Computed values

Calculations on the reaction Br(g) → Br(surface) on bare Al(110) following bromine adsorption, 1.1 × 10¹⁴ cm⁻² Br added (0.90 nm² cell) with r²SCAN+rVV10 (remark: this method missed its lab check) yield a mean reaction energy (from zero up to this coverage) of -3.38 eV.
With HSE06//r²SCAN+rVV10, we obtain for the reaction H(surface) + HI(g) → I(surface) + H2(g) on Si(100)-(2×1):H (one H on each dimer atom) with 1.7 H per nm² replaced by I (1.18 nm² cell) (remark: r2SCAN+rVV10 missed its lab check on metals) a mean reaction energy (from zero up to this coverage) of -0.73 eV and a mean reaction energy (from 0.8 per nm² up to this coverage) of -0.72 eV.